Formula; Case; Theory; Remark; Defect transition level (+1/0) above EV of Al0.25Ga0.75N [eV]; Defect transition level (0/-1) above EV of Al0.25Ga0.75N [eV]
an N vacancy near the interface of Si3N4 on the polar faces of Al0.25Ga0.75N; 1.5 Å into the amorphous Si3N4 from interface 1, the metal face, (0001), of Al0.25Ga0.75N against Si3N4, at a site bonded to 1 Ga + 2 Si; HISS; "one site in one model; a metastable level in HSE06; the defect moves or rebonds away from this site; not converged with the cell's size; the same calculation in HSE06 missed its lab check"; 3.28; 2.72